1. Tl4MnBr6 (P4/mnc): r²SCAN+U+rVV10 maximum spin moment within an atomic sphere 4.53 μ_B, splitting between spin-up and spin-down bands averaged over the top 1 eV of filled states 0.009 eV, average spin splitting in the lowest 1 eV of unoccupied states 0.011 eV, energy of the lowest competing magnetic order relative to the lowest altermagnetic order 0.1 meV per magnetic atom
2. Rb2LiInP2 (Ibam, No. 72): r²SCAN+rVV10 hole effective mass along [100] 0.52 m₀, effective hole mass along the crystallographic c axis 0.83 m₀, hole eff. mass (b direction) 5.2 m₀
3. Ca2Ag2Au3 (C2/m, No. 12): DFT-r2SCAN resistivity × MFP, worst axis 24.6 ×10⁻¹⁶ Ω m²
4. Ca2Al(OH)6Br·2H2O (P-1, No. 2): r²SCAN+rVV10 shifted to the HSE06 gap long-wavelength limit of the optical refractive index n∞ 1.58, electronic part of the relative permittivity (εel) 2.51, RI at 589 nm 1.60, Δn (long-wavelength limit) 0.046, birefringence (λ = 589 nm) 0.048, Abbe number Vd 56; vs experiment: Ca4Al2O6Br2(H2O)10 (hexagonal): refractive index 1.546 (at 589 nm, along c)